Calculated properties

Crystal & Symmetry & System & Theory & Remark & Result \\
\hline
non-crystalline InGaZnO$_4$ carrying 6.9 OH per nm² of surface & - & Cl atom (in ClH2Si; bonded to Si) of reacted SiH2Cl2 (split into ClH2Si (on O) and Cl (on Ga)), adsorbed at an areal density of 0.86/nm² & HSE06 ΔSCF on r2SCAN+rVV10 geometries & not checked against measurements; one small patch, and a learned potential made the glass; the surface is metastable, as it has a lower form; other products may be lower & ΔE$_B$(Cl 2p3/2) relative to Si-bonded Cl in SiH$_2$Cl$_2$ gas -1.85 eV \\
a-In-Zn-O (cation ratio In:Zn = 1:2) & - & O atom (bonded to 1 In and 3 Zn; 2.93 Å from the defect) at an O vacancy holding two H (charge +2; as one H on metal and a hydroxyl; the missing O was bonded to 2 In and 2 Zn; nearest metals Zn at 1.9 Å, In at 2.0 Å, In at 2.3 Å, Zn at 3.0 Å and Zn at 3.5 Å) & r2SCAN meta-GGA & such values missed their lab check; a learned potential made the glass & ¹⁷O C_Q 2.50 MHz; η (EFG) 0.13 \\
elementary step CH$_2$NH* → CHNH* + H* at the Al/Sc-terminated (111) surface of Al$_3$Sc & - & - & rev-vdW-DF2 & not checked against measurements & reaction energy relative to isolated adsorbed species, without coadsorbate interactions 0.13 eV \\
1 ML H(fcc)/Ru(0001) & - & F atom (in ClF; bonded to Cl) of reacted ClF3 (split into ClF2 (on Ru) and F (on Ru)), adsorbed at an areal density of 0.99/nm² & PBEsol ΔSCF on r2SCAN+rVV10 geometries & not checked against measurements; other products may be lower & F 1s binding energy shift relative to the average over inequivalent F atoms bonded to Cl in gas-phase ClF$_3$, with the adsorbate-free surface's work function added -4.86 eV \\
clean Cu(100) single-crystal surface & - & ordered monolayer of the thiol C12H26S (R-SH → RS* + ½ H2, R = dodecyl), packing density 4.51 molecules/nm², 2 per supercell & rev-vdW-DF2 & this kind of calculation missed its lab check; without the metal adatoms that real thiolates bind & monolayer thickness (top atom of the uncoated surface to top atom of the molecules, excluding H) 14.2 Å \\
Pca2₁ HfO$_2$ with Zr on 50% of cation sites, the dopants filling neighbouring cation planes one after another along b & - & σ = 0, Hf$_{16}$Zr$_{16}$O$_{64}$ cell, uniform +P → tetragonal → −P switching & HSE06 on r2SCAN+rVV10 geometries & not checked against measurements & ferroelectric switching barrier 59.5 meV per formula unit \\
single gas-phase pair of neutral Al and Mn atoms & - & pair energy minus the sum of the isolated-atom energies, lowest state found & scalar-relativistic PBE0 & not checked against measurements & two-body interaction energy at 1.6 Å separation 4.751 eV; two-body interaction energy at 1.8 Å separation 1.814 eV; two-body interaction energy at 2 Å separation 0.446 eV; two-body interaction energy at 2.2 Å separation -0.200 eV \\
aqueous-phase reaction between H$_2$O$_2$ and Ga(OH)$_2$(AsH$_2$)(H$_2$O) forming H$_2$O and Ga(OH)$_2$(OAsH$_2$)(H$_2$O) & - & 1 mol dm⁻³ in pure water, undissociated forms, no explicit solvent & ωB97M-V/SMD//B3LYP-D4 & checked against only a few measurements & ΔG$_{rxn}$ at 25 °C -310.3 kJ/mol; change in electronic energy on reaction -324.6 kJ/mol \\
reaction CH$_3$OH* → CH$_3$* + OH* on Si-terminated PtSi(011) (axes b < a < c) & - & - & rev-vdW-DF2 & not checked against measurements & reaction energy relative to isolated adsorbed species, without coadsorbate interactions -2.40 eV \\
SiF$_2$N(CH$_3$)$_2$* → N(CH$_3$)$_2$* + SiF$_2$* on the Si-terminated C49-TiSi$_2$(021) surface (a < c < b) & - & - & RPBE//rev-vdW-DF2 & - & activation barrier relative to the adsorbed reactant 0.43 eV \\
amorphous mixed oxide of indium, gallium and zinc in the atomic proportions 1:3:2 & - & Ga atom (bonded to 4 O; 3.96 Å from the defect) at an O vacancy (charge +2; the missing O was bonded to 2 In and 2 Zn; nearest metals In at 2.0 Å, In at 2.2 Å, Zn at 2.7 Å, Zn at 3.2 Å and Zn at 3.7 Å) & r2SCAN meta-GGA & not checked against measurements; a learned potential made the glass; without the cell's charged background, about 0.2 eV higher per unit of positive charge; with the core hole its sign may differ & Ga 1s binding energy shift in the initial-state approximation, relative to the Ga mean in the pristine film 0.05 eV; initial-state Ga 1s core-level binding energy shift relative to the same atom in the defect-free structure -0.06 eV \\
Br-exchanged Si(100)-(2×1):H (one H per dimer atom) with 6.8 H per nm² converted to Br & - & reaction H(surface) + 1/2 Br2(g) → Br(surface) + 1/2 H2(g), 1.18 nm² surface cell & RPBE//r2SCAN+rVV10 & r2SCAN+rVV10 missed its lab check on metals & mean ΔE$_{rxn}$ from zero up to this coverage -1.03 eV \\
Zr-doped t-HfO$_2$ (P42/nmc, 25% Zr on cation sites) & - & zero stress, one Hf$_{24}$Zr$_8$O$_{64}$ special quasirandom structure (SQS) & DFT (PBEsol) & the same calculation in r2SCAN+rVV10 missed its lab check; functionals disagree widely & mean strain-clamped static permittivity, electronic plus ionic 72.9; lowest principal static dielectric constant at constant strain 18.4; intermediate principal static dielectric constant at constant strain 97.5; maximum principal value of the clamped static dielectric tensor (constant strain) 102.7 \\
Cu2O(100) with 5.6 bridging OH per nm² (a model of copper's native oxide) & - & reaction C5H7O2* + H* → Hacac at a full inhibitor layer of acetylacetone (enol) (bound by Hacac + OH* → C5H7O2* + H2O; 2.8 per nm²), 1.43 nm² cell & transition-state theory on rev-vdW-DF2//r2SCAN+rVV10 & r2SCAN+rVV10 missed its lab check on layers' densities and losses; the saddle may be that of another motion & forward activation energy from the Arrhenius equation at 250 °C 1.80 eV; common logarithm of the forward-reaction rate coefficient in s⁻¹ at 250 °C -4.2; log10 of the rate constant of the reverse reaction in s⁻¹ at 250 °C 12.1 \\
Y$_3$Al$_5$O$_{12}$ garnet & - & B-for-O substitution (B$_\text{O}$) & DD-RSH-CAM & this charge state isn't settled & distance between B and its nearest neighbor Al in the -2 charge state 1.94 Å; off-center displacement of B (charge state -2) 0.15 Å; distance between B and its nearest neighbor Al in the -3 charge state 1.92 Å; off-center displacement of B (charge state -3) 0.37 Å \\
gas-phase reaction Si(nPr)4 → SiH(nPr)3 + propene & - & - & ωB97M-V//PBE0-D3(BJ) & not checked against measurements & ΔH_298K for the reaction 119.6 kJ/mol; Gibbs energy change on reaction at 298 K and 1 bar 64 kJ/mol; Gibbs energy change on reaction at 500 K and 1 bar 24 kJ/mol; Gibbs energy change on reaction at 700 K and 1 bar -16 kJ/mol \\
alpha-Al$_2$O$_3$ & R$\bar{3}$c & V_O, 1E20 defects/cc, defect charge +2, free-carrier scattering off & PBEsol (partly with r2SCAN force constants) + T-matrix and Boltzmann transport & the same calculation in r2SCAN missed its lab check on dopants that give free carriers; the defect's scattering is probably a little low; a lower structure may have been missed; this charge state may not be the stable one & mean defect-induced phonon scattering rate at 2 THz 1.3 ns⁻¹; mean defect-induced phonon scattering rate at 3 THz 6.6 ns⁻¹; mean defect-induced phonon scattering rate at 4 THz 21 ns⁻¹; mean defect-induced phonon scattering rate at 6 THz 100 ns⁻¹; mean defect-induced phonon scattering rate at 8 THz 130 ns⁻¹; mean defect-induced phonon scattering rate at 12 THz 160 ns⁻¹ \\
the coincidence interface of Si-terminated CoSi2(111) with N-terminated WC-type TaN(0001) & - & matched at 7:12 surface cells, rotated by 10.9°, TaN strained by -2.2% and -2.2% & r2SCAN meta-GGA & this method missed its lab check; an idealized interface; its electronic or magnetic state is unsure; a lower structure may exist; the clean interface may be only metastable; the parted face is only metastable & work of adhesion, W$_{ad}$ 3.14 J/m²; work of separation along the original interface plane, each face keeping its interfacial atoms 3.14 J/m² \\
hydroxylated monoclinic ZrO2(-111), with 4.5 bridging OH per nm² & - & reaction RuCp2 → Ru(C5H5)* + C5H5* (RuCp2 = bis(cyclopentadienyl)ruthenium), 1.33 nm² cell & r2SCAN+rVV10 & this method missed its lab check on barriers; the saddle may be that of another motion & E$_{TS}$ − E$_{IS}$, with the adsorbed state as initial state (IS) 2.24 eV; ΔE‡ relative to the separated reactants 1.35 eV \\
rutile TiO$_2$ & - & O vacancy (V$_\text{O}$), charge 0, spin 1, about C1 symmetry, nucleus: O with 3 Ti at 1.88 to 1.98 Å, 5.8 Å from the atom with the most spin & PBEsol on HSE06 geometries & the sign means little, as η is near 1 & ¹⁷O quadrupolar coupling constant C$_Q$ 0.82 MHz \\
Heusler Cu$_2$ZrAl & - & r2SCAN-relaxed structure & LAK + Boltzmann transport with a constant mean free path & the same calculation in r2SCAN missed its lab check & ordinary Hall coefficient for ω$_{cτ}$ ≪ 1 at 295 K (R$_H$ < 0 for electrons) -1.96 ×10⁻¹⁰ m³/C \\
rutile GeO$_2$ & - & interstitial F (F$_\text{i}$) & r2SCAN meta-GGA & the guest may have taken a host atom's site; this charge state isn't settled & Bader charge of the F atom in charge state +2 -0.76 e \\
bare W(110) & - & reaction Mo(CO)6 → Mo(CO)5* + CO* at a full inhibitor layer of butylphosphonic acid (bound by BuPO3H2 → PC4H10O3* + ½ H2; 5.4 per nm²), less one molecule per cell,, 1.48 nm² cell & rev-vdW-DF2//r2SCAN+rVV10 & not checked against measurements; a higher saddle may lie on the way; from a constrained structure, not a true saddle; the inhibitors move aside, over an unknown barrier; the reference layer relaxed to a lower form & ΔE‡ relative to the separated reactants 2.43 eV; E$_{TS}$ − E$_{IS}$, with the adsorbed state as initial state (IS) 2.87 eV; transition-state energy difference between the inhibited and uninhibited surfaces (inhibited − uninhibited, each at its best site) 7.27 eV \\
rutile SnO$_2$ & - & P-for-Sn substitution (P$_\text{Sn}$), 1E20 defects/cc, defect charge +1, free-carrier scattering off & PBEsol (partly with r2SCAN force constants) + T-matrix and Boltzmann transport & the same calculation in r2SCAN missed its lab check on dopants that give free carriers; the defect's scattering is probably a little low & average phonon-defect scattering rate at 1.5 THz due to force-constant changes only 0.65 ns⁻¹; average phonon-defect scattering rate at 2 THz due to force-constant changes only 2.5 ns⁻¹; average phonon-defect scattering rate at 3 THz due to force-constant changes only 45 ns⁻¹; average phonon-defect scattering rate at 4 THz due to force-constant changes only 59 ns⁻¹; average phonon-defect scattering rate at 6 THz due to force-constant changes only 75 ns⁻¹; average phonon-defect scattering rate at 8 THz due to force-constant changes only 120 ns⁻¹ \\
fluorite-type NiSi$_2$ & - & Ge-for-Si substitution (Ge$_\text{Si}$) & DFT (PBEsol) & not checked against measurements & isotropic elastic dipole (positive for lattice expansion) 3.3 eV \\
single gas-phase pair of neutral Ni and Kr atoms & - & projectile: Ni, target: Kr at rest, energy: lab frame, scattering: classical, potential: repulsive part, state: lowest found & scalar-relativistic r2SCAN & not checked against measurements & elastic stopping cross section at 170 eV 303 eV Å²; elastic stopping cross section at 510 eV 579 eV Å²; elastic stopping cross section at 1700 eV 1090 eV Å²; elastic stopping cross section at 5101 eV 1670 eV Å² \\
hydrogenated amorphous silicon, with 10% H (modelled as H12Si108) & - & reaction Si-Si + H2O → Si-OH + H-Si of one molecule with one Si-Si bond, at one 2.43 Å bond picked for a low transition state and for a low product, with the attacked Si bonded to 4 Si, and the leaving Si to 4 Si at angles of 62°, 91° and 119° to the bond & PBE0-D3(BJ) on r2SCAN+rVV10 geometries & barely checked against measurements; a learned potential made the glass; some cells of the glass have a lower form; probably about 0.2 eV too low, to judge by coupled cluster on molecules; the highest of 2 saddles & transition-state energy relative to the gas-phase molecule and pristine glass 0.66 eV \\
the second transition state in the aqueous cleavage of the Ge-Sn bond of Ge(OH)3-SnH3 (a cluster model of GeSn) by HF2⁻ & - & 3 further explicit waters, etchant at 1 mol/L, associative path; at this point: Ge-Sn breaks & ωB97M-V/SMD//B3LYP-D4 & - & bond order (Wiberg) of the Ge–Sn linkage to the departing fragment 0.08; central Ge atomic charge (IAO) 1.81 e; leaving-tin IAO charge -0.18 e \\
single gas-phase pair of neutral Ga and Y atoms & - & unrestricted formalism, lowest electronic state obtained & scalar-relativistic r2SCAN & - & mean-square total spin ⟨S²⟩ at a distance of 1.3 Å 0.00; mean-square total spin ⟨S²⟩ at a distance of 1.4 Å 0.00; mean-square total spin ⟨S²⟩ at a distance of 1.5 Å 0.00; mean-square total spin ⟨S²⟩ at a distance of 1.6 Å 0.00; mean-square total spin ⟨S²⟩ at a distance of 1.8 Å 0.00; mean-square total spin ⟨S²⟩ at a distance of 2 Å 2.02 \\
bare Pt(111) as against amorphous SiO$_2$ with 4.1 × 10¹⁴ OH/cm² & - & initial uptake of dichlorobis(cyclopentadienyl)hafnium with no inhibitor, p$_{precursor}$ = 10 Pa & transition-state theory on optB88-vdW//r2SCAN+rVV10 (no better than guessing on published processes) & r2SCAN+rVV10 missed its lab check on sticking probabilities; first steps on ideal surfaces, not a film's selectivity; one patch of a glass that a learned potential made; the limits are for a further step that takes 1 s or no time; the reference surface relaxed to a lower form; the slab has a lower form; this approach missed its lab check on selectivity; uptake on Pt(111) may be too high; uptake on SiO2 may be too low & lower limit of log10 of the uptake-rate ratio Pt(111)/SiO$_2$ at 150 °C 0.0; upper limit of the common logarithm of the uptake rate on Pt(111) divided by that on SiO$_2$, 150 °C 1.1 \\
non-crystalline SiO$_2$ with 4.1 surface OH groups per square nanometer & - & HfCl4 adsorbed on a full inhibitor layer of trimethoxy(propyl)silane (bound by Si(nPr)(OMe)3 + H* → SiC5H13O2* + CH4O; 2.8 per nm²), less one molecule per cell,, 1.45 nm² supercell & r2SCAN+rVV10 & one patch of a glass that a learned potential made; the slab has a lower form & nearest-neighbor distance from the molecule's Hf to surface O 2.23 Å; h(Hf) of the precursor above the uppermost heavy atom of the unperturbed layer -2.6 Å; q$_{Bader}$ of the adsorbed molecule -0.07 e \\
bare CoSi2(111), ending in a Si-Co-Si trilayer & - & etch step HCl(g) → Cl (on 1 Si) + H (on 1 Co and 1 Si) (HCl breaking its H-Cl bond), 1.10 nm² cell & transition-state theory on rev-vdW-DF2//r2SCAN+rVV10 & not checked against measurements & log10(rate/s⁻¹) per free site, from the gas at 1 Torr and 25 °C 3.4; log10(rate/s⁻¹) per free site, from the gas at 1 Torr and 250 °C 3.3; log10(rate/s⁻¹) per free site, from the gas at 1 Torr and 600 °C 3.5; lg(k/s⁻¹) at 25 °C, reactant already adsorbed 9.2; lg(k/s⁻¹) at 250 °C, reactant already adsorbed 10.4 \\